{"formula": "Cu3In2AlO6", "sg": "C2/m", "case": "(010) surface, 4.8 Å film", "xc": "MACE-MPA-0 (machine-learned potential)", "surface energy [J/m2]": 1.0}
{"formula": "orthorhombic BiSrO2Br", "sg": "Cmcm, #63", "xc": "DFT-LDA", "calculated band gap [eV]": 3.0}
{"formula": "monoclinic Ga3As2PO12", "sg": "C2, #5", "xc": "r2SCAN meta-GGA", "highest zone-centre vibration of the computed cell [cm⁻¹]": 1148, "energy of mixing from GaPO4 and GaAsO4 in the P3121 structure [meV/atom]": 1.101}
{"formula": "tetragonal ZnCdTe2", "sg": "I-42d, #122", "case": "(110) face, 11.1 Å slab", "xc": "GGA-PBEsol", "electron affinity [eV]": 3.7}
{"formula": "trigonal TiSSe", "sg": "P3m1, #156", "xc": "PBE+D3(BJ)", "density of states within about 0.4 eV of the Fermi level [states/eV per atom]": 0.283}
{"formula": "wurtzite cadmium monosulfide", "sg": "P6_3mc, #186", "experiment": "formation enthalpy -149.4 kJ/mol, or -0.7742 eV/atom (hexagonal, 298 K)", "xc": "revTPSS", "remark": "doubtful: it includes the strain energy of another functional's geometry", "formation energy [eV/atom]": -0.6}
{"formula": "monoclinic Sn2CuAg5", "sg": "Pm, #6", "case": "Au on the Ag site (Au_Ag) (site 1 of 5), 1-in-20 replacement", "xc": "GGA-PBE", "density of states within about 0.4 eV of the Fermi level [states/eV per atom]": 0.264}
{"formula": "rhombohedral Al3Cu4", "sg": "R-3m, #166", "case": "(11-20) face, 6.7 Å slab", "xc": "r2SCAN meta-GGA", "work function [eV]": 4.3}